r2SCAN gives PtHg in P63/mmc a net magnetization of 0.00 μ_B/atom.
r2SCAN predicts that orthorhombic Tl5Si2 in Cmmm has a net magnetization of 0.00 μ_B/atom.
r2SCAN gives monoclinic Zn3BN3 in P21/c a net magnetization of 0.00 μ_B/atom.
r²SCAN+rVV10 gives monoclinic Be3Sb2P4 in P21 a net magnetization of 0.00 μ_B/atom.